Simulation summary

Compound & Symmetry & System & Theory & Result \\
\hline
(1 0 0)-oriented monoclinic Ru$_2$GeSi surface & P2$_1$ & thickness t = 14.4 Å & DFT-PBE & mean nearest-neighbour distance 2.443 Å; separation of the film's two opposite outermost atomic planes 12.94 Å; shortest interatomic distance d$_{min}$ 2.398 Å \\
VPBr & P63mc & sheet, 3 layers & PBE+D3(BJ) & mean nearest-neighbour distance 2.422 Å; out-of-plane distance between the outermost atoms 14.91 Å; mean interlayer distance 5.885 Å \\